When orthorhombic SrYLiSe3 (Cmcm) is calculated with HSE06, the enthalpy of formation is -2.01 eV per atom.
We ran r2SCAN+rVV10+SOC on rhombohedral Zr2B (R-3m) and found that its enthalpy of formation is -0.52 eV per atom.
When trigonal LaHfNi2Ge2 (P-3m1) is calculated with HSE06, the enthalpy of formation is -0.84 eV per atom.
We ran PBEsol on monoclinic InAlSb2 (P2/m) and found that its enthalpy of formation is 0.08 eV per atom.
When Pb2ZnSSe2 (Imm2) is calculated with LDA (remark: doubtful: it includes the strain energy of another functional's geometry), the enthalpy of formation is -0.50 eV per atom.
We ran PBEsol on tetragonal Ba2GaO4 (I4/mmm) and found that its enthalpy of formation is -2.25 eV per atom.
When Mg3RhCd2 (P4/mmm) is calculated with LDA, the enthalpy of formation is -0.29 eV per atom.
When monoclinic ZnHgSSe (Cc) is calculated with HSE06, the enthalpy of formation is -0.59 eV per atom.